DFT results

Compound	Symmetry	Theory	V/N [Å^3/atom]
ordered LaCuAl₂.₅Ga₀.₅	Amm2	MACE-MPA-0 (machine-learned potential)	19.7